Compound; Symmetry; System; Theory; Remark; Result
ScRu2; P63/mmc; +1.5% biaxial strain in the (10-10) plane; r²SCAN; -; "density of states within about 0.4 eV of the Fermi level 0.947 states/eV per atom; energy relative to the unstrained cell 4.637 meV/atom; mean in-plane stress, positive in tension 3.313 GPa"
Ta₂VC₃; C2/c; applied [100]–[010] shear of +3.38%; GGA-PBEsol; -; "density of states within about 0.4 eV of the Fermi level 0.431 states/eV per atom; energy relative to the unstrained cell 7.544 meV/atom; shear stress 6.891 GPa"
SnZr₂NbO₈; P-4m2; -; GGA-PBE; doubtful; density of states within about 0.4 eV of the Fermi level 0.247 states/eV per atom
Li₄Fe₃CoO₈; R-3m; -; GGA-PBEsol; doubtful; density of states within about 0.4 eV of the Fermi level 0.491 states/eV per atom